Calculated properties

orthorhombic Cu2SnGeO6 (Pmm2, No. 25), -1.5% biaxial strain in the (001) plane; r2SCAN+D3(BJ); density of states within about 0.2 eV of the Fermi energy 0.470 states/eV per atom; E_strained − E_unstrained 3.902 meV atom⁻¹; ⟨σ∥⟩ (tension positive) -3.199 GPa
Sc4PdCu2Ga (R-3m), +0.5% biaxial strain in the (11-20) plane; PBEsol; density of states within about 0.2 eV of the Fermi energy 0.747 states/eV per atom; E_strained − E_unstrained 0.389 meV atom⁻¹; ⟨σ∥⟩ (tension positive) 0.877 GPa
tetragonal SrMnP (strontium manganese phosphide) (P4/nmm, No. 129); PBEsol+SOC; density of states within about 0.2 eV of the Fermi energy 0.646 states/eV per atom; maximum local spin moment 1.544 Bohr magnetons; largest absolute orbital contribution to an atom's magnetic moment 0.022 Bohr magnetons
orthorhombic La-Au-Cu compound La4Au3Cu (Pmm2, No. 25); PBEsol; density of states within about 0.2 eV of the Fermi energy 0.810 states/eV per atom
Nb2TiN3 (Immm), -3% biaxial strain in the (100) plane; r²SCAN; density of states within about 0.2 eV of the Fermi energy 0.422 states/eV per atom; E_strained − E_unstrained 35.87 meV atom⁻¹; ⟨σ∥⟩ (tension positive) -19.28 GPa
hexagonal Bi (P6_3/mmc, No. 194); PBEsol; density of states within about 0.2 eV of the Fermi energy 0.606 states/eV per atom; average Fermi velocity 12.43 10⁵ m/s; relative energy vs. the Pnma polymorph 49.79 meV atom⁻¹
tetragonal Ag2CuAlS4 (silver copper aluminum sulfide) (I-4, No. 82); r²SCAN; density of states within about 0.2 eV of the Fermi energy 0.796 states/eV per atom
hexagonal Ti4AlC2S (P-6m2, No. 187); OFR2; density of states within about 0.2 eV of the Fermi energy 0.287 states/eV per atom